Within B3LYP-D4/C-PCM with no outer waters, the [Mo(H3SiO4)(H2O)5]2+ cation in aqueous media (octahedral, quartet, ligand bound by 1 O, protonated at O ×3; ligand, in any protonation state: silicate) is found to have a r(Mo–O_lig) of 2.023 Å, a shortest Mo–Ow bond distance of 2.152 Å and a d_max(Mo–OH2) of 2.189 Å.